| Compound | Symmetry | Method | Result |
|---|---|---|---|
| RhIr3Al4 | I4/mmm | DFT (r2SCAN) | ⟨q_Bader⟩(Rh) -1.70 e; ⟨q_Bader⟩(Ir) -2.44 e; ⟨q_Bader⟩(Al) 2.25 e |
| CaMgPtGa2 | Imm2 | DFT (r2SCAN) | ⟨q_Bader⟩(Ca) 1.43 e; ⟨q_Bader⟩(Mg) 1.53 e; ⟨q_Bader⟩(Pt) -1.91 e; ⟨q_Bader⟩(Ga) -0.52 e |
| TaFeGe | Pnma | DFT (r2SCAN) | ⟨q_Bader⟩(Ta) 1.06 e; ⟨q_Bader⟩(Fe) 0.05 e; ⟨q_Bader⟩(Ge) -1.11 e |
| Mg2Co5AlB2 | P4/mbm, tetragonal | DFT (r2SCAN) | ⟨q_Bader⟩(Mg) 1.61 e; ⟨q_Bader⟩(Co) -0.81 e; ⟨q_Bader⟩(Al) 1.77 e; ⟨q_Bader⟩(B) -0.48 e |
| NH4CsBr2 | I41/amd | DFT (r2SCAN) | ⟨q_Bader⟩(Cs) 0.84 e; ⟨q_Bader⟩(N) -1.13 e; ⟨q_Bader⟩(H) 0.49 e; ⟨q_Bader⟩(Br) -0.82 e |
| Sc2CoIr3Si4 | P-4m2 | DFT (r2SCAN) | ⟨q_Bader⟩(Sc) 1.69 e; ⟨q_Bader⟩(Co) -0.32 e; ⟨q_Bader⟩(Ir) -2.62 e; ⟨q_Bader⟩(Si) 1.20 e |
| SrSn2Bi2 | P21/m | r2SCAN+rVV10 | ⟨q_Bader⟩(Sr) 1.37 e; ⟨q_Bader⟩(Sn) -0.12 e; ⟨q_Bader⟩(Bi) -0.56 e |
| Sc5S6 | C2/m, monoclinic | DFT (r2SCAN) | ⟨q_Bader⟩(Sc) 1.73 e; ⟨q_Bader⟩(S) -1.44 e |
| SrMgAg4Zn2 | R-3m, rhombohedral | DFT (r2SCAN) | ⟨q_Bader⟩(Sr) 1.39 e; ⟨q_Bader⟩(Mg) 1.57 e; ⟨q_Bader⟩(Ag) -0.76 e; ⟨q_Bader⟩(Zn) 0.03 e |
| Li2PbPdCl8 | P-1 | r2SCAN+rVV10 | ⟨q_Bader⟩(Li) 0.91 e; ⟨q_Bader⟩(Pb) 1.37 e; ⟨q_Bader⟩(Pd) 1.04 e; ⟨q_Bader⟩(Cl) -0.53 e |
| Ag2Au8Ga | C2/m, monoclinic | DFT (r2SCAN) | ⟨q_Bader⟩(Ag) 0.26 e; ⟨q_Bader⟩(Au) -0.16 e; ⟨q_Bader⟩(Ga) 0.74 e |
| K2NaHgF6 | P2_1/c, monoclinic | DFT (r2SCAN) | ⟨q_Bader⟩(K) 0.90 e; ⟨q_Bader⟩(Na) 0.90 e; ⟨q_Bader⟩(Hg) 1.58 e; ⟨q_Bader⟩(F) -0.71 e |
| RbCdPO4 | P2_1/m, monoclinic | DFT (r2SCAN) | ⟨q_Bader⟩(Rb) 0.89 e; ⟨q_Bader⟩(Cd) 1.39 e; ⟨q_Bader⟩(P) 3.83 e; ⟨q_Bader⟩(O) -1.53 e |
| CaNiSi2 | P6_3/mmc, hexagonal | DFT (r2SCAN) | ⟨q_Bader⟩(Ca) 1.35 e; ⟨q_Bader⟩(Ni) -0.84 e; ⟨q_Bader⟩(Si) -0.26 e |
| Sc6AgIn5 | Cmmm | DFT (r2SCAN) | ⟨q_Bader⟩(Sc) 1.32 e; ⟨q_Bader⟩(Ag) -1.35 e; ⟨q_Bader⟩(In) -1.31 e |
| AcP3N6 | Ibam, orthorhombic | DFT (r2SCAN) | ⟨q_Bader⟩(Ac) 2.33 e; ⟨q_Bader⟩(P) 3.44 e; ⟨q_Bader⟩(N) -2.11 e |